tetragonal V3Cr5 (P4/mmm, No. 123); rMS-RPBEl; DOS near EF (about ±0.2 eV) 0.618 states/eV per atom
tetragonal Li3In (I4/mmm, No. 139), same cell size and shape as Pd3In; PBEsol; DOS near EF (about ±0.2 eV) 0.356 states/eV per atom; average electron speed at the Fermi level 8.626 10⁵ m/s; C11 41.74 GPa; C12 45.21 GPa; C13 43.86 GPa; C33 37.01 GPa
monoclinic La3Cu2Sn4 (C2/m, No. 12), +1% equibiaxial strain in (100); PBEsol; DOS near EF (about ±0.2 eV) 0.418 states/eV per atom; strain energy 2.394 meV atom⁻¹; avg. in-plane stress (+ = tension) 1.492 GPa
hexagonal Ti3Co2Au3 (P-62m, No. 189), +3.38% [11-20]/[0001] shear strain; LAK; DOS near EF (about ±0.2 eV) 0.653 states/eV per atom
trigonal AcFeO6Br (P312, No. 149), same cell size and shape as AcFeO6I; r²SCAN (remark: doubtful: the run may have ended in a false, metastable or unconverged electronic or spin state); DOS near EF (about ±0.2 eV) 0.438 states/eV per atom; spin polarization around the Fermi energy -11.35 %; maximum site-projected spin moment 2.594 μ_B
tetragonal BaVMnP2 (I-4m2, No. 119), -2.25% equibiaxial strain in (001); LDA; DOS near EF (about ±0.2 eV) 0.600 states/eV per atom; spin polarization around the Fermi energy -11.56 %; maximum site-projected spin moment 0.956 μ_B
orthorhombic Ti2Cu3Ni (Cmmm, No. 65); HSE06; DOS near EF (about ±0.2 eV) 0.626 states/eV per atom
B19 TiPt (Pmma, No. 51), +4.5% axial strain along [010] at fixed cross-section; PBEsol; DOS near EF (about ±0.2 eV) 1.197 states/eV per atom; average electron speed at the Fermi level 2.734 10⁵ m/s; strain energy 32.45 meV atom⁻¹; uniaxial tensile stress (negative in compression) 14.04 GPa